Computed values

Formula	Symmetry	Theory	Result
HfGe (hafnium germanide)	Fm3̄m, no. 225	r2SCAN	real part ε1 of the complex permittivity for 633 nm light 5.6; ε2 at 633 nm 19
AcAg₂HgF₈ (actinium silver mercury fluoride)	P1̄, no. 2	r2SCAN	calculated band gap Eg of the nonmetallic spin channel 2.21 eV
CaZrO3	Pbam	r²SCAN shifted to the HSE06 gap	photon energy hν at the 1 per micron onset of direct absorption 5.73 eV; calculated energy difference ΔE (absorption onset minus band gap) 0.39 eV; photon energy hν at the 10 per micron onset of direct absorption 6.02 eV; linear absorption coefficient (direct transitions, 589 nm) 0.00 per μm; ideal PCE at 0.5 μm absorber thickness (direct transitions only) 0.0 %
Rb₂Pt₂RhS₄ (rubidium platinum rhodium sulfide)	Fmmm, no. 69	r²SCAN+rVV10	formation energy per atom -0.81 eV atom⁻¹
C₁₈H₁₅BrF₃NO	P1, no. 1	r²SCAN+rVV10	electron effective mass m* 2.50 m₀
Mg₂In₉Bi intermetallic	P4/mmm, no. 123	r2SCAN	hyperbolic window width 0.00 eV; mean ε2 over 800–2500 nm (interband only, no Drude term) 93
LaPtP (lanthanum platinum phosphide)	P6₃/mmc, no. 194	r2SCAN	unscreened Drude plasma frequency ħω_p 2.72 eV; smallest principal value of unscreened ħω_p 1.81 eV; lowest plasmon energy ħω_pl 14.50 eV; αs (opaque sample) 56 %; T_lum (film thickness 10 nm) 40 %; hyperbolic window width 0.00 eV
Sc₂AgSe (scandium silver selenide)	Cmcm, no. 63	r2SCAN	C11 123 GPa; C12 41.7 GPa; C13 83.6 GPa; C22 168 GPa; C23 54.7 GPa; C33 127 GPa
Mg(SH)I	P6₃mc, no. 186	r²SCAN+rVV10	atomic volume 22.7 Å^3/atom
Ni₂Mn₃W(PO₄)₆	P1, no. 1	r²SCAN+U shifted to the HSE06 gap	calculated energy difference ΔE (absorption onset minus band gap) 0.05 eV; photon energy hν at the 10 per micron onset of direct absorption 2.47 eV; linear absorption coefficient (direct transitions, 589 nm) 0.87 per μm; ideal PCE at 0.5 μm absorber thickness (direct transitions only) 25.9 %
Ir₂Pd₃ intermetallic	R3̄m, no. 166	r2SCAN	unscreened plasma frequency 6.65 eV; Fermi velocity vF (rms) 4.39 ×10⁵ m/s; product of electrical resistivity ρ and carrier mean free path λ 5.72 ×10⁻¹⁶ Ω m²; lowest plasma frequency ωp 5.35 eV; plasma frequency along the direction where it is highest 7.21 eV; ρλ along the most favorable axis 4.94 ×10⁻¹⁶ Ω m²
C₁₉H₁₆N₂O₂	P1̄, no. 2	HSE06	calculated band gap Eg 3.48 eV